Task: estimate the MS-PBEl result for Y₃Au₂Ag (P4/mmm).
Answer: volume per atom 23.4 Å³ per atom

Task: estimate the DFT (LDA) result for In₂SnCl₂Br₂ (C2/m).
Answer: volume per atom 29.0 Å³ per atom